Computed values

According to DFT (PBEsol), monoclinic Ti4Mo (P21/m, no. 11) has an enthalpy of formation of 0.00 eV atom⁻¹.
At the DFT (PBEsol) level, Y3ScRu6Ni2 (R3m) shows an enthalpy of formation of -0.34 eV atom⁻¹.
At the r2SCAN meta-GGA level, Sn6Se2S3 (C2) shows an enthalpy of formation of -0.27 eV atom⁻¹.
According to HSE06 hybrid DFT, tetragonal La9Ga4 (I4/m, no. 87) (remark: doubtful: it includes the strain energy of another functional's geometry) has an enthalpy of formation of -0.46 eV atom⁻¹.
According to PBEsol+D3(BJ), Ga2GeO5 (Pnnm) (remark: doubtful: it includes the strain energy of another functional's geometry) has an enthalpy of formation of -1.84 eV atom⁻¹.
At the MS-B86bl level, BaAgInP2 (C2/m) (remark: doubtful: it includes the strain energy of another functional's geometry) shows an enthalpy of formation of -0.48 eV atom⁻¹.
According to DFT (PBEsol), orthorhombic ordered WSi0.5Ge1.5 (Amm2, no. 38) has an enthalpy of formation of 0.12 eV atom⁻¹.
At the HSE06 hybrid DFT level, SrZnSb2 (I4/mmm) (remark: doubtful: it includes the strain energy of another functional's geometry) shows an enthalpy of formation of -0.66 eV atom⁻¹.